Computed values

1. manganese aluminum gallium nitride Mn<sub>2</sub>AlGaN in #123, at the lattice parameters of Mn<sub>2</sub>RuGaN: rSCAN electronic density of states near the Fermi level (within about 0.2 eV) 0.521 states/eV per atom, spin polarization P close to the Fermi level -9.53 %, largest local spin magnetic moment μ<sub>spin</sub> 2.674 Bohr magnetons
2. Hf<sub>4</sub>InAl intermetallic in #65: PET-MAD-S 1.6 (machine-learned potential) arithmetic mean of the Voigt and Reuss shear moduli 50.56 GPa, isotropic Young's modulus in the Voigt–Reuss–Hill (VRH) scheme 131.2 GPa, ν<sub>H</sub> 0.297, polycrystalline P-wave velocity 3.940 km/s, transverse elastic wave velocity in the polycrystal 2.116 km/s, Debye temperature derived from elastic moduli 255.1 K
3. cesium sodium osmium oxide CsNaOsO<sub>4</sub> in #82: HSE06 volume per atom 24.0 Å³ per atom
4. tin indium telluride SnIn<sub>6</sub>Te<sub>10</sub> in #166: HSE06+D3(BJ) calculated VBM–CBM gap 0.00 eV
5. Ir<sub>3</sub>Pt<sub>9</sub>Al<sub>4</sub> intermetallic in #38: TASK electronic density of states near the Fermi level (within about 0.4 eV) 0.571 states/eV per atom
6. BaNbS3 in Pm-3m: HISS electronic density of states near the Fermi level (within about 0.2 eV) 0.227 states/eV per atom
7. Cu4AlInS6 in Cm, -2% uniaxial strain along [001]: r²SCAN longest center-to-vertex distance in the Cu coordination polyhedron 2.346 Å, ⟨ε<sub>⊥</sub>⟩ 0.695 %
8. scandium cobalt titanium silicide ScCoTiSi<sub>2</sub> in #12, +2% (100) biaxial strain: SCAN+rVV10 electronic density of states near the Fermi level (within about 0.2 eV) 0.567 states/eV per atom